DFT results

Crystal; Space group; Method; min. optical phonon freq. at Γ (DFT-r2SCAN, neg. if imag.) [cm-1]; Highest Γ-point phonon frequency without LO-TO splitting (r2SCAN) [cm-1]; r2SCAN minimum phonon frequency ω_min over cell-doubling modes (< 0 if imaginary) [cm-1]; Softest unstable phonon frequency calculated with the r2SCAN functional (negative, or 0 if there is none) [cm-1]; Highest frequency in the r²SCAN phonon dispersion [cm-1]; Mode-averaged phonon frequency ω_avg from the r2SCAN meta-GGA [cm-1]
Sc2TeS2; Fddd; r2SCAN, harmonic; 54; 357; 35; 0; 373; 190
K3NaLa4O8; Pmm2; r2SCAN, harmonic; 31; 471; 15; 0; 495; 215